Crystal & Case & Method & Remark & Shortest pseudocubic lattice parameter [Å] & Intermediate edge length of the pseudocubic cell [Å] & Pseudocubic long-axis length [Å] \\
\hline
P42/nmc tetragonal HfO2 containing 9.38% yttrium and 9.38% phosphorus on the metal sites & stress-free, Hf26Y3P3O64 SQS supercell, one configuration & r2SCAN & not checked against measurements; the tetragonal cell is distorted, and is tetragonal only on average & 5.094 & 5.108 & 5.200 \\
antipolar orthorhombic (Pbca) ZrO2 with Ba on 3.12% of the cation sites and compensating vacancies on 1.56% of the O sites & clamped to the polar phase's (111) plane at -2% biaxial strain, in its own lowest orientation, one quasi-random Zr31BaO63 cell & r2SCAN & not checked against measurements & 5.023 & 5.100 & 5.256 \\
polar orthorhombic (Pca21) ZrO2 with Gd on 6.25% of the cation sites and compensating vacancies on 1.56% of the O sites & coherent with the (001) plane of the polar phase at -2% biaxial strain, in its own most stable orientation, one SQS supercell (Zr30Gd2O63) & LDA & not checked against measurements & 4.942 & 5.111 & 5.250 \\
antipolar Pbca phase of Hf0.5Zr0.5O2 with Mg substituted on 3.12% of the cation sites and 1.56% of the O sites vacant for charge compensation & coherent with the (111) plane of the polar phase at +2% biaxial strain, in its own most stable orientation, one SQS supercell (Zr16Hf15MgO63) & PBEsol & not checked against measurements & 5.063 & 5.102 & 5.281 \\